Simulation summary

RPBE//rev-vdW-DF2 predicts that CH3CH2OH* → CH3CH2O* + H* on Ru(0001) at a MeCp precoverage of 1.9 nm⁻² (slab area 1.59 × 10⁻¹⁴ cm² per cell) has a reverse barrier referenced to the products adsorbed separately of 1.18 eV.
RPBE//rev-vdW-DF2 gives the splitting of surface-bound SiH3Cl into surface-bound SiH2Cl and H on the Co/Si-terminated (100) face of CoSi already carrying 4.3 PF3 adsorbates per square nanometer (slab area 1.17 × 10⁻¹⁴ cm² per cell) a reverse barrier referenced to the products adsorbed separately of 0.10 eV, an E_a,app (from the gas-phase reactant) of 0.20 eV and a transition-state destabilisation relative to the clean surface, both energies referenced to the gas (positive = less stable) of 0.59 eV.